Calculated properties

corundum-type indium(III) oxide (R-3c, no. 167), -1.5% uniaxial deformation along [1-100] / PBEsol (remark: doubtful) / m<sub>h</sub>* (harmonic average over directions) 1.535 m_e
filled β-cristobalite-type CsTaN2 (Fd-3m) / LDA (remark: doubtful) / m<sub>h</sub>* (harmonic average over directions) 0.473 m_e
LaNaSeSO8 (P3m1), on the lattice of LaAgSeSO8 / r2SCAN (remark: doubtful) / m<sub>h</sub>* (harmonic average over directions) 2.565 m_e
LuSb2O4Cl (P4/mmm, tetragonal) / PBEsol / m<sub>h</sub>* (harmonic average over directions) 0.742 m_e / arithmetic mean of the Voigt and Reuss shear moduli 49.18 GPa / E<sub>Hill</sub> 124.7 GPa / C<sub>11</sub> 199.8 GPa / C<sub>12</sub> 114.0 GPa